Calculated properties

Formula	Symmetry	Case	Functional	Remark	Formation energy [eV/atom]
Pb2SnZr3O9	P4/mmm	-	GGA-PBE	-	-2.42
NbTaN	Cm	-	MACE-MPA-0 (machine-learned potential)	-	-0.89
Hf2LaKO6	Pmm2	-	SevenNet-0 (machine-learned potential)	-	-3.33
VTaNb2N4	P3m1	P3m1 order with 14% unlike pairs	GGA-PBEsol	-	-1.34
Y2Sc5InN8	P4/mmm	-	r²SCAN	-	-1.78
NbScCa2O6	Pmm2	-	GGA-PBEsol	-	-3.12
W5Hf3N8	Pmm2	-	GGA-PBEsol	-	-0.83
GaSc3N4	R-3m	-	GGA-PBE	doubtful: it includes the strain energy of another functional's geometry	-1.63